* monoclinic Li7Cr2O6F3 (C2/m, #12): a learned potential, Reuss's bound at 300 K, on a structure that the potential relaxed and DFT didn't Reuss bulk modulus at 300 K by a learned potential 93.2 GPa
* cubic lanthanum hexaboride (LaB6) (Pm-3m, #221): PET-OMat, Reuss's bound at 300 K (on a structure that the potential relaxed and DFT didn't) Reuss bulk modulus at 300 K by a learned potential 173 GPa; vs observed: bulk modulus 170 GPa (200 K, from elastic constants)
* cubic LiPd3H4 (Pm-3m, #221): PET-OMAD, Reuss's bound at 300 K, on a structure that the potential relaxed and DFT didn't Reuss bulk modulus at 300 K by a learned potential 157 GPa
* tetragonal TiZn12 (I4/mmm, #139): a learned potential, Reuss's bound at 300 K, on a structure that the potential relaxed and DFT didn't Reuss bulk modulus at 300 K by a learned potential 83.8 GPa
* tetragonal CaIrSi3 (I4mm, #107): PET-OMAD, Reuss's bound at 300 K (on a structure that the potential relaxed and DFT didn't) Reuss bulk modulus at 300 K by a learned potential 106 GPa
* orthorhombic HfTi2C (Cmmm, #65): PET-OMat, Reuss's bound at 300 K (on a structure that the potential relaxed and DFT didn't) Reuss bulk modulus at 300 K by a learned potential 126 GPa
* tetragonal Tm2Hg4CdZn (P4/mmm, #123): a learned potential, Reuss's bound at 300 K, on a structure that the potential relaxed and DFT didn't Reuss bulk modulus at 300 K by a learned potential 73.2 GPa
* MoGa2Al3 (P6322): a learned potential, Reuss's bound at 300 K, on a structure that the potential relaxed and DFT didn't Reuss bulk modulus at 300 K by a learned potential 114.4 GPa
* tetragonal ZrGeSb (P4/nmm, #129): PET-OMAD, Reuss's bound at 300 K (on a structure that the potential relaxed and DFT didn't) Reuss bulk modulus at 300 K by a learned potential 96 GPa
* monoclinic MoZn9 (C2/m, #12): a learned potential, Reuss's bound at 300 K, on a structure that the potential relaxed and DFT didn't Reuss bulk modulus at 300 K by a learned potential 91.8 GPa
* LaCo4B4 (P42/n): a learned potential, Reuss's bound at 300 K, on a structure that the potential relaxed and DFT didn't Reuss bulk modulus at 300 K by a learned potential 192.6 GPa
* rhombohedral Dy2Pd3PbBi (R3m, #160): a learned potential, Reuss's bound at 300 K, on a structure that the potential relaxed and DFT didn't Reuss bulk modulus at 300 K by a learned potential 91.8 GPa
* tetragonal chalcocite (copper(I) sulfide): a learned potential, Reuss's bound at 300 K, on a structure that the potential relaxed and DFT didn't Reuss bulk modulus at 300 K by a learned potential 88.2 GPa
* tetragonal Li4UO5 (I4/m, #87): PET-OMat, Reuss's bound at 300 K (on a structure that the potential relaxed and DFT didn't) Reuss bulk modulus at 300 K by a learned potential 64 GPa
* triclinic Li3CoO4 (P-1, #2): a learned potential, Reuss's bound at 300 K, on a structure that the potential relaxed and DFT didn't Reuss bulk modulus at 300 K by a learned potential 90 GPa
* orthorhombic Na2AuBi (Cmcm, #63): PET-OMAD, Reuss's bound at 300 K (on a structure that the potential relaxed and DFT didn't) Reuss bulk modulus at 300 K by a learned potential 18 GPa